DFT results

We ran r²SCAN+rVV10 on B₅CSc₂Ti (space group Amm2) and found that its ρ is 4.12 g cm⁻³, its energy of cohesion is 6.76 eV/atom and its density of states at the Fermi level is 0.179 per eV per atom.

We ran r2SCAN on Ca₂O₅Tl₂ (space group Cmc2₁) and found that its ρ is 7.43 g cm⁻³, its energy relative to the most stable decomposition products is -3 meV/atom and its energy of cohesion is 4.39 eV/atom.

When CrFO₄Rb₃ (space group I4/mcm) is calculated with r2SCAN, the ρ is 3.85 g cm⁻³, the energy relative to the most stable decomposition products is -5 meV/atom and the energy of cohesion is 4.31 eV/atom.

When VO(OH) (space group Pmn21) is calculated with r²SCAN+U+rVV10, the ρ is 4.25 g cm⁻³. Experiment gives VO(OH) (montroseite, Pnma) a density of 4 g/cm³.

We ran r2SCAN on NaLiMg2N2 (space group P4/nmm) and found that its ρ is 2.42 g cm⁻³, its energy relative to the most stable decomposition products is 110 meV/atom and its energy of cohesion is 3.16 eV/atom.

When BaTeO₃ (barium tellurite) (space group P2₁/m) is calculated with r²SCAN+rVV10, the ρ is 5.67 g cm⁻³, the energy relative to the most stable decomposition products is -23 meV/atom and the energy of cohesion is 4.81 eV/atom.

When F₃InNi (space group Pm-3m) is calculated with r²SCAN+U, the ρ is 5.63 g cm⁻³ and the energy relative to the most stable decomposition products is 193 meV/atom.

We ran r2SCAN on jeppeite (potassium hexatitanate) and found that its ρ is 3.57 g cm⁻³, its energy relative to the most stable decomposition products is -21 meV/atom and its energy of cohesion is 6.38 eV/atom. Experimentally, it has a density of 3.3 g/cm³ (single crystal, 298 K).